DFT results

- gas-phase abstraction Pt(MeCp)(CH3)3 + O → Pt(cyclo[C(CH2)CHCHCHCH])(CH3)3 + OH: transition-state theory with Eckart tunneling on PBE0-D3(BJ)//ωB97X-D3(BJ) (remark: not checked against measurements) log10 rate constant (cm3 molecule-1 s-1, 100 °C, high-P limit) -11.1, log10 rate constant (cm3 molecule-1 s-1, 200 °C, high-P limit) -11.4, log10 rate constant (cm3 molecule-1 s-1, 300 °C, high-P limit) -11.5, log10 rate constant (cm3 molecule-1 s-1, 400 °C, high-P limit) -11.6
- protonolysis reaction Ti(CH₃O)₂Cl₂(g) + CH₃OH(g) → Ti(CH₃O)₃Cl(g) + HCl(g): transition-state theory with Eckart tunneling on PW6B95-D3(BJ)//ωB97X-D3(BJ) (remark: the same calculation in ωB97M-V missed its lab check on rates) log10 rate constant (cm3 molecule-1 s-1, 100 °C, high-P limit) -16.9, log10 rate constant (cm3 molecule-1 s-1, 200 °C, high-P limit) -16.4, log10 rate constant (cm3 molecule-1 s-1, 300 °C, high-P limit) -16.1, log10 rate constant (cm3 molecule-1 s-1, 400 °C, high-P limit) -15.8